Computed values

Ga-P bond-breaking step in wet etching of GaP (modeled by the Ga(OH)2(H2O)-PH2 cluster) by liquid water, extra explicit H2O: 6, medium: pure water, reaction: hydrolysis | ωB97M-V/SMD//B3LYP-D4 (remark: this method missed its lab check; includes the metal's uptake of water; the metal may hold too few waters) | Gibbs energy of the reactant complex relative to the separated reactants (25 °C) -9.2 kJ/mol | Gibbs energy of the first transition state relative to the separated reactants (2 H transfers, 25 °C) 58.5 kJ/mol | Gibbs energy of the intermediate relative to the separated reactants (with the bond whole and no new group other than water on the metal, 25 °C) 20.9 kJ/mol | Gibbs energy of the product complex relative to the separated reactants (25 °C) -14.7 kJ/mol
aqueous cleavage of the In-O bond of In(OH)2(H2O)-OZn(OH)(H2O)2 (a cluster model of an oxide of In, Ga, Zn or Sn, such as IGZO or ITO) by OH⁻, hydrolytic pathway, 1 M etchant, 3 added explicit waters | LC-ωPBE-D3(BJ)/SMD//B3LYP-D4 (remark: this method missed its lab check; includes the metal's uptake of water; the metal may hold too few waters; forms with a further bridge, which can be much lower, were left out) | Gibbs energy of the reactant complex relative to the separated reactants (25 °C) -28.2 kJ/mol | Gibbs energy of the transition state relative to the separated reactants (In-O breaks, 25 °C) 8.6 kJ/mol | Gibbs energy of the product complex relative to the separated reactants (25 °C) -14.2 kJ/mol
aqueous cleavage of the Hf-O bond of Hf(OH)3-OTi(OH)3 (a cluster model of doped or mixed HfO2) by OH⁻, hydrolytic pathway, 1 M etchant, 3 added explicit waters | ωB97M-V/SMD//B3LYP-D4 (remark: this method missed its lab check; includes the metal's uptake of water; the metal may hold too few waters; forms with a further bridge, which can be much lower, were left out) | Gibbs energy of the reactant complex relative to the separated reactants (25 °C) -95.6 kJ/mol | Gibbs energy of the transition state relative to the separated reactants (Hf-O breaks, 25 °C) -26.1 kJ/mol | Gibbs energy of the product complex relative to the separated reactants (25 °C) -62.6 kJ/mol
H3PO4-promoted hydrolytic cleavage of the Si–O bond of Si(OSiH3)2(NH2)-OSiH3 (a cluster representing silicon oxynitride) in water, 3 extra explicit H2O, [etchant] = 1 M, associative pathway | r2SCAN-D4/SMD//B3LYP-D4 (remark: this method missed its lab check) | Gibbs energy of the reactant complex relative to the separated reactants (25 °C) 16.2 kJ/mol | Gibbs energy of the first transition state relative to the separated reactants (Si-O forms, 25 °C) 28.7 kJ/mol | Gibbs energy of the first intermediate relative to the separated reactants (adduct, 25 °C) 9.8 kJ/mol | Gibbs energy of the second transition state relative to the separated reactants (H transfer, 25 °C) 14.5 kJ/mol | Gibbs energy of the second intermediate relative to the separated reactants (adduct, 25 °C) -8.0 kJ/mol | Gibbs energy of the third transition state relative to the separated reactants (Si-O breaks and H transfer, 25 °C) 20.4 kJ/mol
Y-O bond breaking by HF(aq) in Y2O3 modeled as an YF2(H2O)-OY(OH)2(H2O) cluster, with 3 extra explicit water molecules and 1 M etchant, route where the new group first attaches to the metal | ωB97M-V/SMD//B3LYP-D4 (remark: this method missed its lab check; includes the metal's uptake of water; the metal may hold too few waters; forms with a further bridge, which can be much lower, were left out) | Gibbs energy of the reactant complex relative to the separated reactants (25 °C) -110.6 kJ/mol | Gibbs energy of the first transition state relative to the separated reactants (Y-F forms, 25 °C) -92.2 kJ/mol | Gibbs energy of the first intermediate relative to the separated reactants (with the bond whole and a new group other than water on the metal, 25 °C) -125.1 kJ/mol | Gibbs energy of the second intermediate relative to the separated reactants (with the bond whole and a new group other than water on the metal, 25 °C) -83.5 kJ/mol | Gibbs energy of the third transition state relative to the separated reactants (Y-O breaks, 25 °C) -78.3 kJ/mol | Gibbs energy of the product complex relative to the separated reactants (25 °C) -87.9 kJ/mol
the aqueous cleavage of the Si-N bond of SiF3-NHSiH3 (a cluster model of silicon nitride) by OH⁻, 3 further explicit waters, etchant at 1 mol/L, associative path | LC-ωPBE-D3(BJ)/SMD//B3LYP-D4 (remark: this method missed its lab check) | Gibbs energy of the reactant complex relative to the separated reactants (25 °C) 13.2 kJ/mol | Gibbs energy of the first transition state relative to the separated reactants (Si-O forms and H transfer, 25 °C) 41.0 kJ/mol | Gibbs energy of the first intermediate relative to the separated reactants (adduct, 25 °C) -72.3 kJ/mol | Gibbs energy of the second transition state relative to the separated reactants (H transfer, 25 °C) -14.2 kJ/mol | Gibbs energy of the second intermediate relative to the separated reactants (adduct, 25 °C) -18.1 kJ/mol | Gibbs energy of the third intermediate relative to the separated reactants (adduct, 25 °C) -41.4 kJ/mol
the aqueous cleavage of the Si-O bond of Si(OH)3-OSiH3 (a cluster model of SiO2) by H2PO4⁻, 3 further explicit waters, etchant at 1 mol/L, associative path | PBE0-D3(BJ)/SMD//B3LYP-D4 (remark: this method missed its lab check) | Gibbs energy of the reactant complex relative to the separated reactants (25 °C) -1.6 kJ/mol | Gibbs energy of the first transition state relative to the separated reactants (Si-O forms, 25 °C) 34.6 kJ/mol | Gibbs energy of the first intermediate relative to the separated reactants (adduct, 25 °C) 33.1 kJ/mol | Gibbs energy of the second transition state relative to the separated reactants (H transfer, 25 °C) 57.9 kJ/mol | Gibbs energy of the second intermediate relative to the separated reactants (adduct, 25 °C) 60.8 kJ/mol | Gibbs energy of the product complex relative to the separated reactants (25 °C) 8.5 kJ/mol
the aqueous cleavage of the Si-N bond of Si(NHSiH3)(OSiH3)(OH)-NHSiH3 (a cluster model of silicon oxynitride) by HF2⁻, 3 further explicit waters, etchant at 1 mol/L, associative path | ωB97M-V/SMD//B3LYP-D4 (remark: this method missed its lab check) | Gibbs energy of the reactant complex relative to the separated reactants (25 °C) 21.5 kJ/mol | Gibbs energy of the first transition state relative to the separated reactants (Si-F forms, 25 °C) 43.0 kJ/mol | Gibbs energy of the first intermediate relative to the separated reactants (adduct, 25 °C) 25.5 kJ/mol | Gibbs energy of the second transition state relative to the separated reactants (2 H transfers, 25 °C) 39.3 kJ/mol | Gibbs energy of the second intermediate relative to the separated reactants (adduct, 25 °C) 4.0 kJ/mol | Gibbs energy of the third intermediate relative to the separated reactants (adduct, 25 °C) 4.8 kJ/mol
aqueous cleavage of the Si-Si bond of SiH2(OH)-SiH2PH2 (a cluster model of phosphorus-doped silicon) by HF2⁻, 3 extra explicit H2O, [etchant] = 1 M, associative pathway | r2SCAN-D4/SMD//B3LYP-D4 (remark: this method missed its lab check) | Gibbs energy of the reactant complex relative to the separated reactants (25 °C) 15.3 kJ/mol | Gibbs energy of the first transition state relative to the separated reactants (Si-F forms and 2 H transfers, 25 °C) 49.7 kJ/mol | Gibbs energy of the first intermediate relative to the separated reactants (adduct, 25 °C) 34.8 kJ/mol | Gibbs energy of the second transition state relative to the separated reactants (Si-Si breaks and H transfer, 25 °C) 65.4 kJ/mol | Gibbs energy of the second intermediate relative to the separated reactants (with the bond broken and a new group on the center, 25 °C) 44.4 kJ/mol | Gibbs energy of the product complex relative to the separated reactants (25 °C) -95.0 kJ/mol
aqueous peracetic acid oxidation of the Si-Ge bond in a Si(OSiH3)3-GeH3 cluster representing SiGe with a native oxide layer, 3 extra explicit H2O, [etchant] = 1 M, multistep oxidation pathway | PBE0-D3(BJ)/SMD//B3LYP-D4 (remark: this method missed its lab check) | Gibbs energy of the reactant complex relative to the separated reactants (25 °C) 26.2 kJ/mol | Gibbs energy of the intermediate relative to the separated reactants (adduct, 25 °C) 73.3 kJ/mol | Gibbs energy of the second transition state relative to the separated reactants (Ge-O forms, Si-Ge breaks, O-O breaks and 2 H transfers, 25 °C) 76.8 kJ/mol | Gibbs energy of the product complex relative to the separated reactants (25 °C) -437.1 kJ/mol
aqueous cleavage of the Si-O bond of Si(OH)-O at a bridgehead of the cage Si(OSiH2O)3SiH (a cluster model of SiO2) by HF with H3O⁺, extra explicit H2O: 3, etchant: 1 mol/L, preassociated, mechanism: associative | LC-ωPBE-D3(BJ)/SMD//B3LYP-D4 (remark: this method missed its lab check) | Gibbs energy of the reactant complex relative to the separated reactants (25 °C) 33.9 kJ/mol | Gibbs energy of the first transition state relative to the separated reactants (Si-F forms and H transfer, 25 °C) 73.8 kJ/mol | Gibbs energy of the intermediate relative to the separated reactants (adduct, 25 °C) 53.1 kJ/mol | Gibbs energy of the second transition state relative to the separated reactants (Si-O breaks and H transfer, 25 °C) 55.4 kJ/mol | Gibbs energy of the product complex relative to the separated reactants (25 °C) 9.3 kJ/mol
the aqueous cleavage of the Si-N bond of SiF3-NHSi(OH)3 (a cluster model of silicon nitride) by HF with H3O⁺, 3 further explicit waters, etchant at 1 mol/L, its parts already together, associative path | LC-ωPBE-D3(BJ)/SMD//B3LYP-D4 (remark: this method missed its lab check) | Gibbs energy of the reactant complex relative to the separated reactants (25 °C) 23.5 kJ/mol | Gibbs energy of the first transition state relative to the separated reactants (Si-F forms and H transfer, 25 °C) 42.5 kJ/mol | Gibbs energy of the first intermediate relative to the separated reactants (adduct, 25 °C) 21.3 kJ/mol | Gibbs energy of the second transition state relative to the separated reactants (H transfer, 25 °C) 27.8 kJ/mol | Gibbs energy of the second intermediate relative to the separated reactants (adduct, 25 °C) -17.5 kJ/mol | Gibbs energy of the third transition state relative to the separated reactants (Si-O forms and H transfer, 25 °C) -5.0 kJ/mol
aqueous cleavage of the Ge-N bond of Ge(OH)3-NHGeH3 (a cluster model of germanium oxynitride) by acid hydrolysis with H3O⁺, 3 extra explicit H2O, [etchant] = 1 M, associative pathway | ωB97M-V/SMD//B3LYP-D4 (remark: this method missed its lab check) | Gibbs energy of the reactant complex relative to the separated reactants (25 °C) -9.2 kJ/mol | Gibbs energy of the first transition state relative to the separated reactants (Ge-O forms, 25 °C) -0.2 kJ/mol | Gibbs energy of the first intermediate relative to the separated reactants (adduct, 25 °C) -15.0 kJ/mol | Gibbs energy of the second intermediate relative to the separated reactants (adduct, 25 °C) 8.8 kJ/mol | Gibbs energy of the third transition state relative to the separated reactants (Ge-N breaks and 2 H transfers, 25 °C) 33.1 kJ/mol | Gibbs energy of the product complex relative to the separated reactants (25 °C) -41.6 kJ/mol
the aqueous cleavage of the Sn-O bond of Sn(OH)3-OSn(OH)2CH3 (a cluster model of a tin-oxo resist) by HCl, 3 further explicit waters, etchant at 1 mol/L, its parts already together, a path on which the metal first binds the new group | LC-ωPBE-D3(BJ)/SMD//B3LYP-D4 (remark: this method missed its lab check; includes the metal's uptake of water; the metal may hold too few waters; forms with a further bridge, which can be much lower, were left out) | Gibbs energy of the reactant complex relative to the separated reactants (25 °C) -49.3 kJ/mol | Gibbs energy of the first transition state relative to the separated reactants (Sn-Cl forms, 25 °C) -29.1 kJ/mol | Gibbs energy of the intermediate relative to the separated reactants (with the bond whole and a new group other than water on the metal, 25 °C) -83.6 kJ/mol | Gibbs energy of the second transition state relative to the separated reactants (Sn-O breaks, 25 °C) -54.6 kJ/mol | Gibbs energy of the product complex relative to the separated reactants (25 °C) -78.1 kJ/mol
Al-O bond breaking by HF(aq) in Al2O3 modeled as an AlF2(H2O)-OAl(OH)2(H2O) cluster, with 3 extra explicit water molecules and 1 M etchant, route where the new group first attaches to the metal | PBE0-D3(BJ)/SMD//B3LYP-D4 (remark: this method missed its lab check; includes the metal's uptake of water; the metal may hold too few waters; forms with a further bridge, which can be much lower, were left out) | Gibbs energy of the reactant complex relative to the separated reactants (25 °C) -17.2 kJ/mol | Gibbs energy of the first transition state relative to the separated reactants (Al-F forms and H transfer, 25 °C) 3.0 kJ/mol | Gibbs energy of the intermediate relative to the separated reactants (with the bond whole and a new group other than water on the metal, 25 °C) -41.3 kJ/mol | Gibbs energy of the second transition state relative to the separated reactants (Al-O breaks, 25 °C) -4.6 kJ/mol | Gibbs energy of the product complex relative to the separated reactants (25 °C) -33.8 kJ/mol
OH⁻ attack on a SiF3-SnH3 cluster representing SiGeSn with Si–Sn bond rupture in aqueous medium, 3 extra explicit H2O, [etchant] = 1 M, associative pathway | LC-ωPBE-D3(BJ)/SMD//B3LYP-D4 (remark: this method missed its lab check) | Gibbs energy of the reactant complex relative to the separated reactants (25 °C) 38.1 kJ/mol | Gibbs energy of the first intermediate relative to the separated reactants (adduct, 25 °C) -63.3 kJ/mol | Gibbs energy of the second transition state relative to the separated reactants (Si-Sn breaks, 25 °C) -26.6 kJ/mol | Gibbs energy of the second intermediate relative to the separated reactants (with the bond broken and a new group on the center, 25 °C) -43.4 kJ/mol | Gibbs energy of the third transition state relative to the separated reactants (Si-O forms, 25 °C) -39.2 kJ/mol | Gibbs energy of the third intermediate relative to the separated reactants (with the bond broken and a new group on the center, 25 °C) -53.4 kJ/mol
Ge–Si oxidation by HOCl(aq) in SiGe modeled as the GeH2(SiH3)-SiH3 cluster, one-step oxidation, [etchant] = 1 M, 3 extra explicit H2O | ωB97M-V/SMD//B3LYP-D4 (remark: this method missed its lab check) | Gibbs energy of the reactant complex relative to the separated reactants (25 °C) 29.3 kJ/mol | Gibbs energy of the transition state relative to the separated reactants (Ge-O forms, Si-O forms, Ge-Si breaks, O-Cl breaks and H transfer, 25 °C) 103.0 kJ/mol | Gibbs energy of the product complex relative to the separated reactants (25 °C) -334.7 kJ/mol
the aqueous cleavage of the Si-O bond of Si(OH)3-OSiH3 (a cluster model of SiO2) by HF with HCl, 3 further explicit waters, etchant at 1 mol/L, its parts already together, associative path | DLPNO-CCSD(T)/CBS//B3LYP-D4 plus ωB97M-V/SMD solvation (remark: this method missed its lab check) | Gibbs energy of the reactant complex relative to the separated reactants (25 °C) 14.0 kJ/mol | Gibbs energy of the first transition state relative to the separated reactants (Si-F forms and H transfer, 25 °C) 61.8 kJ/mol | Gibbs energy of the first intermediate relative to the separated reactants (adduct, 25 °C) 38.2 kJ/mol | Gibbs energy of the second transition state relative to the separated reactants (H transfer, 25 °C) 42.9 kJ/mol | Gibbs energy of the second intermediate relative to the separated reactants (adduct, 25 °C) 31.5 kJ/mol | Gibbs energy of the product complex relative to the separated reactants (25 °C) 2.6 kJ/mol
aqueous oxidation of the Ge-H bond of GeH(GeH3)2-H (a cluster model of germanium) by H2O2 with H3O⁺, 1 mol dm⁻³ preassociated etchant, 3 further water molecules treated explicitly, oxidation in one elementary step | r2SCAN-D4/SMD//B3LYP-D4 (remark: this method missed its lab check) | Gibbs energy of the reactant complex relative to the separated reactants (25 °C) 20.3 kJ/mol | Gibbs energy of the transition state relative to the separated reactants (Ge-O forms, H-O forms, Ge-H breaks, O-O breaks and H transfer, 25 °C) 71.0 kJ/mol | Gibbs energy of the product complex relative to the separated reactants (25 °C) -351.2 kJ/mol
the aqueous cleavage of the Si-Si bond of SiH(SiH3)2-SiH3 (a cluster model of silicon) by HF with HCl, 3 further explicit waters, etchant at 1 mol/L, its parts already together, direct path with no adduct | r2SCAN-D4/SMD//B3LYP-D4 (remark: this method missed its lab check) | Gibbs energy of the reactant complex relative to the separated reactants (25 °C) 28.6 kJ/mol | Gibbs energy of the transition state relative to the separated reactants (Si-F forms, Si-Si breaks and 2 H transfers, 25 °C) 131.5 kJ/mol | Gibbs energy of the product complex relative to the separated reactants (25 °C) -31.9 kJ/mol
the aqueous cleavage of the Si-O bond of SiF3-OSiH3 (a cluster model of SiO2) by water (helped by H3PO4), 3 further explicit waters, etchant at 1 mol/L, associative path | r2SCAN-D4/SMD//B3LYP-D4 (remark: this method missed its lab check) | Gibbs energy of the reactant complex relative to the separated reactants (25 °C) 17.1 kJ/mol | Gibbs energy of the first transition state relative to the separated reactants (Si-O forms, 25 °C) 36.3 kJ/mol | Gibbs energy of the first intermediate relative to the separated reactants (adduct, 25 °C) 9.8 kJ/mol | Gibbs energy of the second intermediate relative to the separated reactants (adduct, 25 °C) 19.4 kJ/mol | Gibbs energy of the third intermediate relative to the separated reactants (adduct, 25 °C) 23.8 kJ/mol | Gibbs energy of the fourth transition state relative to the separated reactants (Si-O breaks, 25 °C) 39.6 kJ/mol
aqueous oxidation of the Si-H bond of Si(OSiH3)3-H (a cluster model of silicon's native oxide) by HOCl, 3 extra explicit H2O, [etchant] = 1 M, multistep oxidation pathway | PBE0-D3(BJ)/SMD//B3LYP-D4 (remark: this method missed its lab check) | Gibbs energy of the reactant complex relative to the separated reactants (25 °C) 37.9 kJ/mol | Gibbs energy of the intermediate relative to the separated reactants (adduct, 25 °C) 73.5 kJ/mol | Gibbs energy of the second transition state relative to the separated reactants (H-O forms, Si-H breaks and O-Cl breaks, 25 °C) 101.5 kJ/mol | Gibbs energy of the product complex relative to the separated reactants (25 °C) -360.7 kJ/mol
the aqueous cleavage of the Si-H bond of Si(GeH3)2F-H (a cluster model of SiGe) by HF, 3 further explicit waters, etchant at 1 mol/L, associative path | ωB97M-V/C-PCM//B3LYP-D4 (remark: this method missed its lab check) | Gibbs energy of the reactant complex relative to the separated reactants (25 °C) 34.0 kJ/mol | Gibbs energy of the first transition state relative to the separated reactants (Si-F forms and H transfer, 25 °C) 37.7 kJ/mol | Gibbs energy of the intermediate relative to the separated reactants (adduct, 25 °C) 42.5 kJ/mol | Gibbs energy of the second transition state relative to the separated reactants (Si-H breaks and H transfer, 25 °C) 71.7 kJ/mol | Gibbs energy of the product complex relative to the separated reactants (25 °C) -63.2 kJ/mol
OH⁻ attack on a GeCl2(OH)-OGeH3 cluster representing GeO2 with Ge–O bond rupture in aqueous medium, 3 extra explicit H2O, [etchant] = 1 M, associative pathway | ωB97M-V/C-PCM//B3LYP-D4 (remark: this method missed its lab check) | Gibbs energy of the reactant complex relative to the separated reactants (25 °C) -30.1 kJ/mol | Gibbs energy of the first transition state relative to the separated reactants (Ge-O forms and 2 H transfers, 25 °C) -1.7 kJ/mol | Gibbs energy of the first intermediate relative to the separated reactants (adduct, 25 °C) -78.7 kJ/mol | Gibbs energy of the second transition state relative to the separated reactants (Ge-O forms, 25 °C) -47.8 kJ/mol | Gibbs energy of the second intermediate relative to the separated reactants (adduct, 25 °C) -57.8 kJ/mol | Gibbs energy of the third transition state relative to the separated reactants (3 H transfers, 25 °C) -25.6 kJ/mol
the aqueous cleavage of the Ge-H bond of GeH(GeH3)2-H (a cluster model of germanium) by F⁻, 4 further explicit waters, etchant at 1 mol/L, direct path with no adduct | ωB97M-V/C-PCM//B3LYP-D4 (remark: this method missed its lab check) | Gibbs energy of the reactant complex relative to the separated reactants (25 °C) 44.2 kJ/mol | Gibbs energy of the transition state relative to the separated reactants (Ge-F forms, Ge-H breaks and H transfer, 25 °C) 169.5 kJ/mol | Gibbs energy of the product complex relative to the separated reactants (25 °C) 43.6 kJ/mol
the aqueous oxidation of the Si-Sn bond of SiH2(OH)-SnH3 (a cluster model of SiGeSn) by H2O2, 3 further explicit waters, etchant at 1 mol/L, multistep oxidation | DLPNO-CCSD(T)/CBS//B3LYP-D4 plus ωB97M-V/SMD solvation (remark: this method missed its lab check) | Gibbs energy of the reactant complex relative to the separated reactants (25 °C) 27.5 kJ/mol | Gibbs energy of the first transition state relative to the separated reactants (Si-O forms, Si-Sn breaks and H transfer, 25 °C) 70.2 kJ/mol | Gibbs energy of the intermediate relative to the separated reactants (with the bond broken and a new group on the center, 25 °C) 63.0 kJ/mol | Gibbs energy of the second transition state relative to the separated reactants (Sn-O forms, O-O breaks and H transfer, 25 °C) 88.0 kJ/mol | Gibbs energy of the product complex relative to the separated reactants (25 °C) -449.7 kJ/mol
nucleophilic cleavage of the Ge–H bond in Ge(GeH3)F2–H (a cluster model for Ge) by the F⁻ anion in aqueous media, 3 extra explicit H2O, [etchant] = 1 M, associative pathway | ωB97M-V/C-PCM//B3LYP-D4 (remark: this method missed its lab check) | Gibbs energy of the reactant complex relative to the separated reactants (25 °C) 44.1 kJ/mol | Gibbs energy of the first intermediate relative to the separated reactants (adduct, 25 °C) 0.9 kJ/mol | Gibbs energy of the second transition state relative to the separated reactants (Ge-O forms, 25 °C) 41.1 kJ/mol | Gibbs energy of the second intermediate relative to the separated reactants (adduct, 25 °C) 35.4 kJ/mol | Gibbs energy of the third transition state relative to the separated reactants (Ge-H breaks and 3 H transfers, 25 °C) 128.7 kJ/mol | Gibbs energy of the product complex relative to the separated reactants (25 °C) -42.1 kJ/mol
In–P bond scission in In(OH)2(H2O)-PH2, a molecular model of InP, via acidic hydrolysis with H3O⁺ in water, hydrolytic pathway, 1 M etchant, 3 added explicit waters | LC-ωPBE-D3(BJ)/SMD//B3LYP-D4 (remark: this method missed its lab check; includes the metal's uptake of water; the metal may hold too few waters) | Gibbs energy of the reactant complex relative to the separated reactants (25 °C) -29.5 kJ/mol | Gibbs energy of the first transition state relative to the separated reactants (H transfer, 25 °C) 49.0 kJ/mol | Gibbs energy of the intermediate relative to the separated reactants (with the bond whole and no new group other than water on the metal, 25 °C) -8.9 kJ/mol | Gibbs energy of the second transition state relative to the separated reactants (In-P breaks, 25 °C) 9.2 kJ/mol | Gibbs energy of the product complex relative to the separated reactants (25 °C) 1.4 kJ/mol
aqueous oxidation of the Si-Si bond of SiH-Si across the dimer of a nine-atom cage cut from Si(100) and capped with H (a cluster model of silicon) by peracetic acid, one-step oxidation, [etchant] = 1 M, 3 extra explicit H2O | PBE0-D3(BJ)/SMD//B3LYP-D4 (remark: this method missed its lab check) | Gibbs energy of the reactant complex relative to the separated reactants (25 °C) 22.6 kJ/mol | Gibbs energy of the transition state relative to the separated reactants (2 Si-O bonds form, Si-Si breaks, O-O breaks and 4 H transfers, 25 °C) 99.8 kJ/mol | Gibbs energy of the product complex relative to the separated reactants (25 °C) -432.1 kJ/mol
aqueous cleavage of the Si-H bond of Si(OSiH3)(SiH3)(OH)-H (a cluster model of silicon with oxygen) by OH⁻, 3 extra explicit H2O, [etchant] = 1 M, associative pathway | ωB97M-V/SMD//B3LYP-D4 (remark: this method missed its lab check) | Gibbs energy of the reactant complex relative to the separated reactants (25 °C) -15.1 kJ/mol | Gibbs energy of the first transition state relative to the separated reactants (Si-O forms and 2 H transfers, 25 °C) 29.9 kJ/mol | Gibbs energy of the first intermediate relative to the separated reactants (adduct, 25 °C) -3.3 kJ/mol | Gibbs energy of the second transition state relative to the separated reactants (Si-H breaks, 25 °C) 26.3 kJ/mol | Gibbs energy of the second intermediate relative to the separated reactants (with the bond broken and a new group on the center, 25 °C) 9.2 kJ/mol | Gibbs energy of the product complex relative to the separated reactants (25 °C) -104.1 kJ/mol
attack by the O atom of aqueous NH2OH on SiO2 (modeled by the Si(OSiH3)(OH)2-OSiH3 cluster) with rupture of the Si–O bond, 3 extra explicit H2O, [etchant] = 1 M, associative pathway | LC-ωPBE-D3(BJ)/SMD//B3LYP-D4 (remark: this method missed its lab check) | Gibbs energy of the reactant complex relative to the separated reactants (25 °C) 21.7 kJ/mol | Gibbs energy of the first transition state relative to the separated reactants (Si-O forms, 25 °C) 46.2 kJ/mol | Gibbs energy of the intermediate relative to the separated reactants (adduct, 25 °C) 38.3 kJ/mol | Gibbs energy of the second transition state relative to the separated reactants (Si-O breaks, 25 °C) 90.4 kJ/mol | Gibbs energy of the product complex relative to the separated reactants (25 °C) 44.1 kJ/mol
the aqueous oxidation of the Ga-P bond of Ga(OH)2(H2O)-PH2 (a cluster model of GaP) by Cl2, 3 further explicit waters, etchant at 1 mol/L, multistep oxidation | r2SCAN-D4/SMD//B3LYP-D4 (remark: this method missed its lab check; includes the metal's uptake of water; the metal may hold too few waters) | Gibbs energy of the reactant complex relative to the separated reactants (25 °C) -11.0 kJ/mol | Gibbs energy of the first intermediate relative to the separated reactants (with the bond whole and no new group other than water on the metal after the oxidant has split, 25 °C) -203.2 kJ/mol | Gibbs energy of the second intermediate relative to the separated reactants (with the bond whole and no new group other than water on the metal after the oxidant has split, 25 °C) -231.9 kJ/mol | Gibbs energy of the third intermediate relative to the separated reactants (with the bond whole and a new group other than water on the metal after the oxidant has split, 25 °C) -238.0 kJ/mol | Gibbs energy of the fourth transition state relative to the separated reactants (Ga-P breaks, 25 °C) -229.8 kJ/mol | Gibbs energy of the product complex relative to the separated reactants (25 °C) -345.5 kJ/mol